Crystal; System; Method; Remark; Result
corundum (alumina); Mg_Al–H_i, charge +2, spin 1, about C1 symmetry, nucleus: Al with 6 O at 1.83 to 2.00 Å, 3.26 Å from the atom with the most spin; hybrid DFT (HSE06); the isotropic part lacks core polarization; "smallest-magnitude principal value of the ²⁷Al hyperfine tensor -11.7 MHz; ²⁷Al principal hyperfine constant Aii (middle in magnitude) -13.1 MHz; aluminum-27 A-tensor principal value with the largest magnitude -13.8 MHz"
monolayer GaSe-type AlS on a polar monolayer of CuInP2S6; √3×√3 on 1×1 cells, rotated by 30°, the polar layer strained to fit, the polar layer's dipole towards GaSe-type AlS, which lies on its side with the Cu; rev-vdW-DF2; not checked against measurements; "interlayer binding energy 17.85 meV/Å^2; interlayer separation measured between the facing planes of atoms 3.160 Å; electrostatic potential step ΔV (upper minus lower vacuum) 0.501 V"